First-principles data

r2SCAN+rVV10 run on SiS in Cmc2_1, orthorhombic, V_S[0] defect, S-rich finished: formation energy = 2.33 eV
r2SCAN run on CuNbTe2 in P21/m, neutral Te vacancy, site 2e at 0.99 0.25 0.71, Te-rich (remark: ends as Cu on Te's site beside a vacancy of Cu) finished: unrelaxed E_form = 3.43 eV, change in total magnetic moment = 0.0 μB
r2SCAN+U+rVV10 run on Mn2GeI6 in P-31m, trigonal finished: single-layer electron affinity = 2.99 eV, net magnetisation M of the isolated layer = 10 μB per formula unit, layer thickness z_max − z_min from atomic coordinates = 3.38 Å, monolayer strain on release from the crystal = 0.0 %, d_interlayer (bulk) = 6.86 Å, closest atomic contact between neighboring layers = 4.18 Å
r2SCAN with HSE06 band edges run on chalcopyrite MgGeP2, Ge_i defect finished: number of unpaired electrons per defect of charge +2 = 0.00, number of unpaired electrons per defect of charge +1 = 1, number of unpaired electrons per defect of charge 0 = 0.00